crystal, system, functional, remark, result
"elementary step SiH2I2* → SiHI2* + H* on the I-precovered (6.3 per nm²) Si-terminated PtSi(011) surface, axes b < a < c", 1.58 nm² of surface per periodic cell, optB88-vdW//rev-vdW-DF2, the same calculation in rev-vdW-DF2 missed its lab check on clean surfaces' barriers, transition-state energy relative to the gas-phase reactant 1.52 eV
hexagonal GaN, "complex formed by beryllium on the gallium site and interstitial hydrogen, charge-state-specific ground-state geometry", HSE06, not checked against measurements, "defect relaxation volume for q = 0 -1.8 Å³; biaxial strain coefficient of the formation energy, (001) plane, tensile strain positive, charge state q = 0 139 meV/%; strain coefficient of the formation energy for uniaxial stress along [100], tension positive, charge state q = 0 47 meV/%"
binding of C3H2O4²⁻ to [Rh(H2O)6]³⁺ in water to give [Rh(C3H2O4)(H2O)4]⁺ and 2 H2O, "ligand, in any protonation state: malonate", r²SCAN-D4/SMD//B3LYP-D4 with no outer waters, the same calculation in ωB97M-V/SMD missed its lab check; the method's mean absolute error on like measurements is 10.1 log units, log K for binding at 25 °C 30.8
gaseous ZrCl(NMe2)2, name: chlorobis(dimethylamido)zirconium, G0W0@ωB97X-D3(BJ)//ωB97X-D3(BJ), not checked against measurements, "ionization energy of occupied level 13, counted from the highest, degenerate levels grouped 15.6 eV; ionization energy of occupied level 14, counted from the highest, degenerate levels grouped 15.6 eV; ionization energy of occupied level 15, counted from the highest, degenerate levels grouped 16.2 eV; ionization energy of occupied level 16, counted from the highest, degenerate levels grouped 20.0 eV; ionization energy of occupied level 17, counted from the highest, degenerate levels grouped 23.1 eV; ionization energy of occupied level 18, counted from the highest, degenerate levels grouped 23.5 eV"
amorphous In-Ga-Zn oxide (In:Ga:Zn = 3:1:1), O vacancy holding two H (charge +2), r2SCAN, "not checked against measurements; a learned potential made the glass; without the cell's charged background, about 0.2 eV higher per unit of positive charge; with the core hole its sign may differ; some sites include a lasting rearrangement of the glass", "initial-state O 1s binding energy shift (averaged over non-hydroxyl O within 4 Å of the defect, relative to the same atoms in the defect-free structure, mean of 8 sites) 0.12 eV; minimum over 8 defect sites of the mean initial-state O 1s core-level binding-energy shift of non-hydroxyl O atoms within 4 Å of the defect, relative to the same atoms without the defect -0.04 eV; O 1s core-level shift ΔE_B in the initial-state approximation, averaged over O within 4 Å of the defect excluding hydroxyl groups and referenced to those atoms without the defect (highest value among 8 sites) 0.25 eV"
interstitial-mechanism diffusion of F along the Σ3 (111)/[1-10] symmetric tilt grain boundary of RhAl (CsCl type), -, r2SCAN, not checked against measurements, segregation energy relative to the same defect in bulk RhAl (negative = favourable) -1.99 eV
N2* on Rh(100), -, rev-vdW-DF2, this method missed its lab check on binding energies, Gibbs adsorption energy within the harmonic approximation at 200 °C and 10 Pa 0.46 eV; Gibbs adsorption energy within the harmonic approximation at 300 °C and 10 Pa 0.71 eV; Gibbs adsorption energy within the harmonic approximation at 400 °C and 10 Pa 0.96 eV
"Si0.5Ge0.5(100) surface with OH on the Si atom and H on the Ge atom of every dimer, on alternating sides of the dimer row", "etch step (*Ge)(*GeH)(*Si)Si(OH) + HF(g) → (*Ge)(*Si)SiF(OH) + *GeH2 (HF breaking the Si-Ge dimer bond), attack on the 2.46 Å bond of Si, initial distances to O, Si, Ge and Ge of 1.66, 2.36, 2.40 and 2.46 Å respectively, 1.22 nm² slab cell", transition-state theory on r²SCAN+rVV10, this method missed its lab check on barriers; one random arrangement of the alloy, log10(k/s⁻¹) for barrier crossing from the adsorbed state at 25 °C -14.1; log10(k/s⁻¹) for barrier crossing from the adsorbed state at 250 °C -2.5; log10(k/s⁻¹) for barrier crossing from the adsorbed state at 600 °C 3.7